DFT results

Task: estimate the HSE06 hybrid DFT result for HfSi<sub>7</sub>C<sub>8</sub> in #6.
Answer: calculated largest eigenvalue gap in the neighborhood of the Fermi level 2.774 eV and calculated HOMO-LUMO gap 2.774 eV

Task: estimate the HSE06@PBE result for HfZr3O8 in Pmm2.
Answer: calculated largest eigenvalue gap in the neighborhood of the Fermi level 6.169 eV and calculated HOMO-LUMO gap 6.169 eV

Task: estimate the DFT (PBEsol) result for ordered Ga<sub>0.2</sub>Al<sub>0.8</sub>As<sub>0.6</sub>Sb<sub>0.4</sub> in #8.
Answer: calculated largest eigenvalue gap in the neighborhood of the Fermi level 0.319 eV and calculated HOMO-LUMO gap 0.319 eV

Q: What does HSE06+D3(BJ) give for a 2D sheet of ordered In<sub>0.5</sub>Ga<sub>0.5</sub>Se<sub>0.75</sub>Te<sub>0.25</sub>?
A: The calculated largest eigenvalue gap in the neighborhood of the Fermi level is 1.985 eV and the calculated HOMO-LUMO gap is 1.985 eV.

Task: estimate the r2SCAN meta-GGA result for a neutral native O interstitial in smithsonite (ZnCO<sub>3</sub>) (40-atom cell).
Answer: calculated largest eigenvalue gap in the neighborhood of the Fermi level 4.145 eV and calculated HOMO-LUMO gap 4.145 eV

Task: estimate the HSE06@PBE result for a neutral native N interstitial in AlN (36-atom cell).
Answer: calculated largest eigenvalue gap in the neighborhood of the Fermi level 1.904 eV, calculated HOMO-LUMO gap 1.736 eV, net μ<sub>spin</sub> per cell 1 Bohr magnetons and max. atomic spin moment m<sub>s</sub> 0.211 Bohr magnetons
In experiments on undoped AlN (wurtzite, P63mc), the band gap is 6.2 eV (298 K).

Task: estimate the PBE0@PBE result for a neutral N interstitial in Hf2N2S in Immm (25-atom cell) (remark: doubtful).
Answer: calculated largest eigenvalue gap in the neighborhood of the Fermi level 1.990 eV

Q: What does r2SCAN meta-GGA give for Pb incorporated on the Ga sublattice in K<sub>2</sub>NaGaAs<sub>2</sub> in #15 (1 in 4) (remark: doubtful)?
A: The calculated largest eigenvalue gap in the neighborhood of the Fermi level is 0.518 eV.